Ca2SCl2 [P-3m1] was studied in r2SCAN+D3(BJ), where its calculated smallest valence-to-conduction band gap at the same k-point equals 4.627 eV.

In3Ga3Sb2P4 [Cm, #8] was studied in CHGNet 0.3.0+D3(BJ) (machine-learned potential) (remark: without LO-TO splitting), where its maximum zone-center phonon frequency (no LO-TO splitting) equals 272 cm⁻¹.

Within r2SCAN, GaAl2PN2 [P3m1, #156] is found to have a formation enthalpy of -0.85 eV atom⁻¹.

LiAgAl2Te4 [I-4, #82] was studied in PET-MAD-S 1.6 (machine-learned potential), where its atomic volume equals 30.2 A^3/atom.